Computed values

formula, space group, system, method, density of states N(E) averaged over approximately E_F ± 0.2 eV [states/eV per atom]
monoclinic Nb6CP2(110), #12, 12.7 Å film, HSEsol, 0.435
tetragonal YbNi4As2(001), #136, 9.2 Å film, DFT-PBEsol, 1.323